Simulation summary

Task: estimate the ωB97M(2)//PBE0-D3(BJ) result for the gas-phase reaction P(OiPr)3 + H2O → P(OH)(OiPr)2 + iPrOH (remark: not checked against measurements).
Answer: ΔH_rxn at 298 K 12.8 kJ mol⁻¹